Simulation summary

Calculations on a (1 0 -2)-oriented surface of Pb2CrF7 [No. 14] (terminated by F over F, F and F) with r2SCAN+U yield a surface energy of 0.27 J m-2.

With r2SCAN+rVV10, we obtain for a (2 0 1)-oriented surface of K2SeBr6 [No. 128] (terminated by half a plane of Br over half a plane of Br, half a plane of K2Br2, half a plane of Br, Se, half a plane of Br and K2Br2) a direction-averaged surface stress (tensile positive) of 0.1 N/m.